Simulation summary

With PBEsol, we obtain for ordered Nb0.5Ta0.5Al3 (C2/m, No. 12) (remark: without LO-TO splitting) a highest phonon wavenumber at q = 0 (without LO–TO splitting) of 370 cm-1.

With r2SCAN, we obtain for ordered Hf0.5Zr0.5SnO4 (C2, No. 5) a theoretical energy band gap of 4.0 eV.